First-principles data

amorphous InZnO_x (In/Zn = 1/1), O atom (bonded to 1 In and 3 Zn; 3.36 Å from the defect) at an O vacancy holding two H (charge +2; as one H on metal and a hydroxyl; the missing O was bonded to 3 In and 1 Zn; nearest metals Zn at 1.9 Å, In at 2.2 Å, In at 2.2 Å, In at 2.7 Å and Zn at 3.3 Å) / r2SCAN meta-GGA (remark: not checked against measurements; a learned potential made the glass; the structure isn't a minimum in HSE06; without the cell's charged background, about 0.2 eV higher per unit of positive charge; with the core hole its sign may differ) / initial-state O 1s binding-energy shift (relative to its element's mean in the defect-free film): 0.39 eV / initial-state O 1s binding-energy shift (relative to the same atom without the defect): 0.22 eV
amorphous In-Ga oxide (In:Ga = 1:1), O atom (bonded to 1 In and 3 Ga; 2.50 Å from the defect) at an O vacancy holding one H (charge -1; as H on metal; the missing O was bonded to 1 In and 2 Ga; nearest metals Ga at 1.9 Å, Ga at 2.0 Å, In at 2.2 Å, In at 3.1 Å and Ga at 3.2 Å) / HSE06 on r²SCAN geometries (remark: such values missed their lab check; a learned potential made the glass; it may ionize in a larger cell; metals trap two of the electrons, and in HSE06 such forms are almost never as stable as charge +1) / quadrupole coupling C_Q of ¹⁷O: 3.54 MHz
splitting of cyclo[CH<sub>2</sub>CH<sub>2</sub>CH<sub>2</sub>CHCHCH] into cyclohexa-1,3-diene and atomic hydrogen on molybdenum (110) (all species adsorbed), chd: 1,3-cyclohexadiene / optB88-vdW//rev-vdW-DF2 (remark: the same calculation in rev-vdW-DF2 missed its lab check) / activation barrier from the adsorbed reactant: 0.38 eV
Si0.5Ge0.5(100)-(2×1), with one Cl on each dimer atom, etch step (*Ge)2(*GeCl)SiCl + HCl(g) → (*Ge)2SiCl2 + *GeHCl (HCl breaking the Si-Ge dimer bond), at the Si that starts bonded to Cl at 2.04, Ge at 2.38, Ge at 2.39 and Ge at 2.46 Å, whose 2.46 Å bond breaks, 1.22 nm² cell / r²SCAN+rVV10 (remark: this method missed its lab check on barriers; one random arrangement of the alloy) / activation barrier (from the adsorbed state): 1.69 eV / transition-state energy (relative to the separated reactants): 1.52 eV / reverse barrier: 1.65 eV / overall barrier (largest rise from any state to a later one): 1.69 eV
4H-SiC, interstitial Zn atom, Δμ<sub>i</sub> = 0 for all elements, relative to the elemental phases / rev-vdW-DF2 with HSE06 band edges (remark: a lower state may be missing; not checked against measurements) / formation energy with Fermi level in mid gap: 6.62 eV / most stable charge with Fermi level in mid gap: 2 e
atomic P on the Si-terminated MnP-type RhSi(011) surface, axes b < a < c, 1.3 P atoms/nm², most stable site / rev-vdW-DF2 / largest displacement of a host atom: 0.20 Å / strain energy of the host lattice: 0.19 eV
gas-phase dissociative ionization e⁻ + C2F5CH=CH2 → C2F5⁺ + C2H3 + 2 e⁻, parent molecule: 3,3,4,4,4-pentafluoro-1-butene / PBE0-D3(BJ)//ωB97X-D3(BJ) / thermochemical threshold energy at 0 K: 13.65 eV
gaseous Fe(PF3)3, name: tris(trifluorophosphine)iron / ωB97M-V//ωB97X-D3(BJ) (remark: a ground state's spin is unsure) / Fe 4s share of the extra electron's orbital in the relaxed anion: 35 % / P 3p share of the extra electron's orbital in the relaxed anion: 31 % / Fe 3d share of the extra electron's orbital in the relaxed anion: 6 % / F 2p share of the extra electron's orbital in the relaxed anion: 6 % / P 3s share of the extra electron's orbital in the relaxed anion: 4 % / share of the extra electron's orbital in the relaxed anion that lies outside the free atoms' occupied shells: 15 %
(0001) surface of cobalt with one adatom, reaction Co* + 2 HCl(g) + CO(g) → CoCl2(CO)(g) + H2(g) at the added Co atom (originally bonded to 3 Co), 1.31 nm² surface cell / RPBE//r²SCAN+rVV10 (remark: not checked against measurements; another spin state is close in energy) / overall reaction energy per atom removed: -0.75 eV
loss of H⁺ and H<sub>2</sub>O from the neutral complex [TiF(OH)<sub>3</sub>(H<sub>2</sub>O)<sub>2</sub>] to form [TiF(OH)<sub>4</sub>]⁻ in water / r²SCAN-D4/SMD//B3LYP-D4 with no outer waters and a literature proton hydration energy (remark: the same calculation in ωB97M-V/SMD missed its lab check; the method's mean absolute error on like measurements is 4.0 log units) / pKa at 25 °C: 6.6
reaction Ni(CH2CHCH2)(Cp)* + H* → Ni(CH2CHCH2)* + CpH* on Al/Ni-terminated NiAl(110) / rev-vdW-DF2 (remark: this method puts whole depositions too far uphill) / reaction energy (each species adsorbed separately): -0.57 eV
amorphous InZnO_x (In/Zn = 1/3), In atom (bonded to 5 O at 2.12 to 2.29 Å), pristine, quenched model 2 / r²SCAN with semicore states (remark: such values missed their lab check, which had only other elements; a learned potential made the glass) / quadrupole coupling C_Q of ¹¹⁵In: 301 MHz
gas-phase dissociative electron attachment e⁻ + Zr(OMe)2 → Zr(OMe) + OCH3⁻ / ωB97M-V//ωB97X-D3(BJ) (remark: not checked against measurements; a ground state's spin is unsure; spin-contaminated) / thermochemical threshold energy at 0 K: 3.39 eV
amorphous mixed oxide of indium, gallium and zinc in the atomic proportions 1:2:1, Ga atom (neighbours O at 1.83, 1.93 and 1.94 Å; nearest metal Ga at 2.95 Å; 1.74 Å from the defect) with the most spin in its sphere at an O vacancy (charge +1; the missing O was bonded to 3 Ga; nearest metals Ga at 1.7 Å, Ga at 1.9 Å, Ga at 2.6 Å, Ga at 3.4 Å and Zn at 3.4 Å) / HSE06 on r²SCAN geometries (remark: a learned potential made the glass; this form is never the stable one in HSE06) / net s spin on the atom (in its PAW sphere): 0.064 electrons / net p spin on the atom (in its PAW sphere): 0.080 electrons / net d spin on the atom (in its PAW sphere): 0.013 electrons
clean (111) surface of copper, reaction C4H10N* + H2O → BuNH2 + OH* at a full inhibitor layer of butylamine (bound by BuNH2 → C4H10N* + ½ H2; 6.1 per nm²), 1.48 nm² supercell / optB88-vdW//r²SCAN+rVV10 (remark: r2SCAN+rVV10 missed its lab check on layers' densities and losses; an unconfirmed saddle) / transition-state energy (relative to the separated reactants): 0.32 eV / largest barrier from a minimum on the path itself: 0.01 eV
individual Cu atom on the (110) surface of Ta / transition-state theory on PBEsol with r²SCAN+rVV10's prefactor (remark: the same calculation in r2SCAN+rVV10 missed its lab check on barriers) / rate per path of hopping in the easiest direction (25 °C): 2e+06 s⁻¹ / rate per path of hopping in the easiest direction (100 °C): 2.9e+07 s⁻¹ / rate per path of hopping in the easiest direction (250 °C): 6.1e+08 s⁻¹ / rate per path of hopping in the easiest direction (400 °C): 3.3e+09 s⁻¹
hydrolysis of the Si–O bond in the SiO<sub>2</sub> cluster model Si(OH)<sub>3</sub>-OSiH<sub>3</sub> by H2O in aqueous solution, +6 explicit H2O, pure H2O, associative / PBE0-D3(BJ)/SMD//B3LYP-D4 (remark: this method missed its lab check) / Gibbs energy of the reactant complex relative to the separated reactants (25 °C): 2.4 kJ/mol / Gibbs energy of the first intermediate relative to the separated reactants (adduct, 25 °C): 72.2 kJ/mol / Gibbs energy of the second intermediate relative to the separated reactants (adduct, 25 °C): 71.5 kJ/mol / Gibbs energy of the product complex relative to the separated reactants (25 °C): 15.8 kJ/mol
rhombohedral ZnInGaO<sub>4</sub> (R3m), La on the Zn site, ordered structure, charge state +1, phonon-carrier scattering neglected, defect concentration 1×10²⁰ cm⁻³, directionally averaged / r²SCAN + T-matrix and Boltzmann transport (remark: this method missed its lab check on dopants that give free carriers; the real, disordered material conducts heat much less well) / lattice thermal conductivity at 300 K (with only the defect's mass change): 21.3 W/(m K)
amorphous sp²-bonded BN, one Ar atom, at one cell's bottleneck, in a ring of 8 B and 8 N atoms, centred 1.28 Å from the nearest atom of the undisturbed glass, closest contact Ar to B 2.43 Å / r²SCAN+rVV10 (remark: not checked against measurements; the glass is a bond-switching model; bonds of the glass change) / barrier to permeation (highest point of the easiest path through the glass, relative to the free gas): 3.42 eV / barrier to diffusion (highest point of the easiest path through the glass, relative to the lowest site): 3.69 eV / zero-point correction to the barrier to permeation: 0.03 eV
SiMeCl3 adsorbed on bare Ru(0001), molecularly adsorbed at 0.99 per nm² / rev-vdW-DF2 (remark: at best metastable, as a reacted form is lower in r2SCAN+rVV10) / shortest bond from adsorbate Cl to surface Ru: 2.62 Å
aqueous cleavage of the Si-O bond of Si(OH)3-OCH3 (a cluster model of deposited SiO2) by acid hydrolysis with H3O⁺, 3 extra explicit H2O, [etchant] = 1 M, associative pathway / LC-ωPBE-D3(BJ)/SMD//B3LYP-D4 (remark: this method missed its lab check; probably too high, as the hydronium must stay beside the bond) / Gibbs energy of the reactant complex relative to the separated reactants (25 °C): 26.9 kJ/mol / Gibbs energy of the first transition state relative to the separated reactants (Si-O forms and H transfer, 25 °C): 69.9 kJ/mol / Gibbs energy of the intermediate relative to the separated reactants (adduct, 25 °C): 58.3 kJ/mol / Gibbs energy of the second transition state relative to the separated reactants (Si-O breaks and H transfer, 25 °C): 66.5 kJ/mol / Gibbs energy of the product complex relative to the separated reactants (25 °C): 28.0 kJ/mol
clean GaAs(110), reaction Zn (adatom) + Ga (top layer) → Zn (top layer) + Ga (adatom) (an adatom's exchange into the top layer), 1.35 nm² cell / ωB97M-V//r²SCAN+rVV10 (remark: not checked against measurements) / reaction energy: 0.05 eV
amorphous In-Ga-Zn oxide (In:Ga:Zn = 4:1:1), O atom (bonded to 1 In, 1 Ga and 1 Zn at 1.81 to 2.08 Å), defect-free, quenched sample 2 / r²SCAN with semicore states (remark: such values missed their lab check; a learned potential made the glass) / quadrupole coupling C_Q of ¹⁷O: 5.04 MHz
As dangling-bond defect (two As–Ga back bonds, one As–In) after F addition, in the interfacial region of Al<sub>2</sub>O<sub>3</sub> on In<sub>0.5</sub>Ga<sub>0.5</sub>As(110), 0.6 Å into In<sub>0.5</sub>Ga<sub>0.5</sub>As from interface 1 (top (110) face of In<sub>0.5</sub>Ga<sub>0.5</sub>As, in contact with Al<sub>2</sub>O<sub>3</sub>) / HSE06 hybrid DFT (remark: one site in one model; the passivant doesn't stay bonded at the defect; the defect moves or rebonds away from this site) / net spin moment (charge state -1): 1 μB / length of the F atom's shortest bond, to Al (charge state -1): 1.736 Å / intrinsic atomic orbital (IAO) charge of the F atom (charge state -1): -0.57 e / largest Hirshfeld spin of one atom, on As (charge state -1): 0.67 μB
HfZrO4 (Pc), F on O's site next to a vacancy of Hf, polar orthorhombic phase, Hf and Zr in alternate (001) planes, charge -3, on the O site with 2 Hf at 2.04 to 2.13 Å and 1 Zr at 2.17 Å / r2SCAN meta-GGA (remark: such values missed their lab check, which had only other elements; the frozen core may make Hf's shifts 10 to 20% too large) / initial-state Hf 4f binding-energy shift from the perfect crystal (one atom 2.9 Å from the defect's centre): -0.17 eV
amorphous HfO<sub>2</sub> surface bearing 6.7 OH groups per nm², reaction [C5H7O2]* + Hf(NEtMe)4 → NEtMe* + [C5H7O2]Hf(NEtMe)3* (Hf(NEtMe)4 = tetrakis(ethylmethylamido)hafnium) at a full inhibitor layer of acetylacetone (enol) (bound by Hacac + OH* → C5H7O2* + H2O; 3.3 per nm²), less one molecule per cell,, 1.19 nm² supercell / r²SCAN+rVV10 (remark: not checked against measurements; one patch of a glass that a learned potential made; other bonds change too) / reaction energy (from the separated reactants to the adsorbed products): 0.04 eV
π-Mg<sub>3</sub>FeAl<sub>9</sub>Si<sub>5</sub>, geometry optimized at the r²SCAN level / PBEsol + Boltzmann transport with a constant relaxation time (remark: the same calculation in r2SCAN missed its lab check on Hall coefficients for a constant mean free path) / ordinary weak-field Hall coefficient at 295 K (negative if electron-like) (field along a): 9.47 ×10⁻¹⁰ m³/C / ordinary weak-field Hall coefficient at 295 K (negative if electron-like) (field along c): -6.96 ×10⁻¹⁰ m³/C / ordinary weak-field Hall coefficient at 295 K (negative if electron-like) (averaged over directions): 4.00 ×10⁻¹⁰ m³/C
perovskite SrTiO3, (110) film clamped to the lattice of SrNbO3, space group Cc / r²SCAN+rVV10 (remark: not checked against measurements) / share of O in the valence band edge: 0.98 / share of Ti in the conduction band edge: 0.91 / share of O in the conduction band edge: 0.07
gas-phase reaction AlCl3 + HF → AlFCl2 + HCl / transition-state theory on PBE0-D3(BJ) (remark: not checked against measurements; the saddle lies below the separated products; the reactants first form a complex; the barrier from the reactants' complex may be much higher; at the collision or kT/h limit) / log10 of the rate per molecule in s⁻¹ under 100 Pa of the co-reactant (200 °C): 7.0 / log10 of the rate per molecule in s⁻¹ under 100 Pa of the co-reactant (300 °C): 6.9
t-phase Hf<sub>0.5</sub>Zr<sub>0.5</sub>O<sub>2</sub> (P42/nmc) with 18.8% Nd (cation-site basis) and 4.69% compensating O vacancies (O-site basis), zero external stress, random alloy modelled by one Hf<sub>13</sub>Zr<sub>13</sub>Nd<sub>6</sub>O<sub>61</sub> SQS / DFT (PBEsol) (remark: the same calculation in r2SCAN+rVV10 missed its lab check; the tetragonal cell is distorted, and is tetragonal only on average; the cell is held, and may deform if free; nearer to cubic than to tetragonal) / mean static permittivity (at fixed strain): 30.0 / lowest principal static permittivity (at fixed strain): 27.1 / middle principal static permittivity (at fixed strain): 29.0 / highest principal static permittivity (at fixed strain): 33.9
wurtzite AlN in which Mg replaces 18.8% of the cations and 6.25% of the N sites are left vacant for charge compensation, zero external stress, random alloy modelled by one Al<sub>39</sub>Mg<sub>9</sub>N<sub>45</sub> SQS / HSE06 hybrid DFT (remark: this method missed its lab check) / calculated band gap (counting any defect levels): 2.15 eV
amorphous mixed oxide of indium, gallium and zinc in the atomic proportions 2:1:1, O atom (bonded to 1 In, 1 Ga and 2 Zn; 2.76 Å from the defect) at an O vacancy (charge 0; the missing O was bonded to 2 In and 1 Ga; nearest metals Ga at 1.6 Å, In at 1.9 Å, In at 2.6 Å, Zn at 2.7 Å and Zn at 2.9 Å) / r2SCAN meta-GGA (remark: not checked against measurements; a learned potential made the glass; with the core hole its sign may differ) / initial-state O 1s binding-energy shift (relative to its element's mean in the defect-free film): 0.83 eV / initial-state O 1s binding-energy shift (relative to the same atom without the defect): 0.27 eV